DFT results

* an As vacancy with added NH near the interface of Al2O3 on As-terminated In0.5Ga0.5As(001), 1.1 Å into the In0.5Ga0.5As from interface 1, the upper As-terminated (001) face of In0.5Ga0.5As against Al2O3: TASK (remark: one site in one model; a metastable level in HSE06; includes a wider rearrangement of the stack; the same calculation in HSE06 missed its lab check) thermodynamic charge-state transition energy (0/-1) from the valence band top of In0.5Ga0.5As 0.48 eV
* HBr on clean IrO2(110), coverage 0.83 per nm², reacted: split into Br (on Ir) and H (on O), 1 Br-H bond opened: RPBE (remark: the thin slab distorts) shortest bond from adsorbate Br to surface Ir 2.47 Å
* amorphous InGaO_x (In/Ga = 3/1), O atom (bonded to 2 In and 1 Ga; 3.62 Å from the defect) at an O vacancy (charge +2; the missing O was bonded to 2 In and 2 Ga; nearest metals Ga at 2.2 Å, Ga at 2.3 Å, In at 2.3 Å, In at 2.4 Å and Ga at 3.6 Å): LAK on r²SCAN geometries (remark: such values missed their lab check; a learned potential made the glass) ¹⁷O quadrupolar coupling constant C_Q 4.78 MHz
* α-Al2O3 (space group R-3c), Ta substituting for Al (TaAl), charge -3, spin 1/2, about C1 symmetry, nucleus: Al with 4 O at 1.80 to 2.12 Å, 2.67 Å from the atom with the most spin: HSE06 hybrid DFT (remark: this charge is never the stable one; the isotropic part lacks core polarization) isotropic hyperfine parameter a for ²⁷Al 19.6 MHz, ²⁷Al anisotropic hyperfine constant b (A∥ = a + 2b) 7.33 MHz